Calculated properties

At the r2SCAN level, Nb2 O7 Sr3 in I4/mmm shows a Nb–O nearest-neighbor distance of 2.01 Å and a Sr–O nearest-neighbor distance of 2.42 Å.